Crystal & Space group & Case & Theory & Computed energy band gap [eV] \\
\hline
yttrium scandium nitride (YScN$_{2}$) & I4$_{1}$/amd, No. 141 & (110)-oriented surface, film 9.9 angstroms in thickness & HSEsol & 1.64 \\
silver fluoride (AgF$_{2}$) & - & slab model of the (010) surface, thickness ~11 Å, Br replacing the outermost F atoms & DFT-PBEsol & 0.00 \\
potassium yttrium telluride (KYTe$_{2}$) & R$\bar{3}$m, No. 166 & (10$\bar{1}$0)-oriented surface, film 12.8 angstroms in thickness & DFT-HSE06 & 0.00 \\
Ni$_{2}$LaSbN & Cmcm, No. 63 & - & DFT-r2SCAN & 0.00 \\
ZrTi3Se8 & R-3m & sheet, 2 layers & rVV10 & 0.00 \\
strontium platinum tin arsenide (SrPt$_{2}$SnAs) & P2$_{1}$/m, No. 11 & (010)-oriented surface, film 8.9 angstroms in thickness & WC+SOC & 0.00 \\
intermetallic LaY$_{2}$In & I$\bar{4}$m2, No. 119 & - & DFT-HSE06 & 0.00 \\
Ag$_{3}$GeS$_{4}$ & Pmn2$_{1}$, No. 31 & - & DFT-HSE06 & 0.00 \\